DFT results

formula & symmetry & case & theory & result \\
\hline
BaSrCoVO$_{6}$ & F-43m & - & WC & calculated band gap 0.16 eV \\
LiLuRhSb & Imm2 & - & PBEsol & arithmetic mean of the Voigt and Reuss shear moduli 58.48 GPa; Young's modulus E in the Hill approximation 149.6 GPa; ν$_{H}$ 0.279; longitudinal wave velocity of the polycrystalline aggregate 4.386 km s⁻¹; v$_{t}$ (polycrystal) 2.429 km s⁻¹; Debye characteristic temperature from elastic data 313.1 K \\
H$_{6}$AlO$_{4}$Br & C2/c & sulfur replacing bromine (SBr), 1 in 4 & r2SCAN & total spin moment per cell 1 Bohr magnetons; highest spin moment of any atom 0.609 Bohr magnetons \\
orthorhombic PtSi & Pnma & zirconium replacing platinum (ZrPt), 1 in 16 & PBEsol & substitutional energy 0.78 eV \\